Computed values

With r2SCAN ΔSCF, we obtain for a Ga atom (neighbours O at 1.81, 1.86 and 1.88 Å; H at 1.58 Å; nearest metal Ga at 3.17 Å; 1.58 Å from the defect) at an O vacancy holding one H (charge +1; as H on metal; the missing O was bonded to 1 In, 1 Ga and 1 Zn; nearest metals Ga at 1.8 Å, Zn at 2.1 Å, In at 2.4 Å, Zn at 3.0 Å and Ga at 3.5 Å) in amorphous form of InGaZnO4 (remark: not checked against measurements; a learned potential made the glass; includes a lasting rearrangement of the glass; without the cell's charged background, about 0.2 eV higher per unit of positive charge) a core-level Ga 2p binding-energy shift (relative to its element's mean in the defect-free film) of 0.35 eV.